formula	space group	method	result
Y2Pt6B	R-3m	DFT-r2SCAN	Y 4d orbital occupancy per atom 2.0; normalized first moment of the occupied Y 4d projected density of states about EF -4.06 eV; Pt 5d orbital occupancy per atom 9.0; normalized first moment of the occupied Pt 5d projected density of states about EF -3.88 eV; B 2p orbital occupancy per atom 2.6; normalized first moment of the occupied B 2p projected density of states about EF -5.68 eV
LaYNiCu	Amm2	DFT-r2SCAN	Ni 3d orbital occupancy per atom 8.9; normalized first moment of the occupied Ni 3d projected density of states about EF -1.75 eV; Cu 3d orbital occupancy per atom 9.7; normalized first moment of the occupied Cu 3d projected density of states about EF -3.38 eV
Sr3Ga3Ge2SbO14	P321	DFT-r2SCAN	Ge 4p orbital occupancy per atom 1.0; normalized first moment of the occupied Ge 4p projected density of states about the VBM -3.37 eV; Sb 5s orbital occupancy per atom 0.7; normalized first moment of the occupied Sb 5s projected density of states about the VBM -7.31 eV; Sb 5p orbital occupancy per atom 1.1; normalized first moment of the occupied Sb 5p projected density of states about the VBM -3.89 eV
La2MnC4	Ibam	DFT-r2SCAN	C 2p orbital occupancy per atom 3.1; normalized first moment of the occupied C 2p projected density of states about EF -4.58 eV
FeNi5Al4	P4/mmm	DFT-r2SCAN	Fe 3d orbital occupancy per atom 6.5; normalized first moment of the occupied Fe 3d projected density of states about EF -3.66 eV; Ni 3d orbital occupancy per atom 8.9; normalized first moment of the occupied Ni 3d projected density of states about EF -2.43 eV; Al 3p orbital occupancy per atom 2.4; normalized first moment of the occupied Al 3p projected density of states about EF -4.57 eV
Ti2FeCoIr2In2	P-4m2	DFT-r2SCAN	Ti 3d orbital occupancy per atom 2.8; normalized first moment of the occupied Ti 3d projected density of states about EF -2.19 eV; Fe 3d orbital occupancy per atom 6.8; normalized first moment of the occupied Fe 3d projected density of states about EF -2.21 eV; Co 3d orbital occupancy per atom 7.8; normalized first moment of the occupied Co 3d projected density of states about EF -2.12 eV
C15H21BrO	P2_1	r2SCAN+rVV10	C 2p orbital occupancy per atom 2.9; normalized first moment of the occupied C 2p projected density of states about the VBM -4.36 eV; H 1s orbital occupancy per atom 0.7; normalized first moment of the occupied H 1s projected density of states about the VBM -4.92 eV; O 2p orbital occupancy per atom 4.6; normalized first moment of the occupied O 2p projected density of states about the VBM -3.28 eV
BaPdPtIn2	P4/nmm	DFT-r2SCAN	Ba 5p orbital occupancy per atom 5.9; normalized first moment of the occupied Ba 5p projected density of states about EF -13.59 eV; Pd 4d orbital occupancy per atom 9.4; normalized first moment of the occupied Pd 4d projected density of states about EF -2.87 eV; Pt 5d orbital occupancy per atom 9.2; normalized first moment of the occupied Pt 5d projected density of states about EF -2.97 eV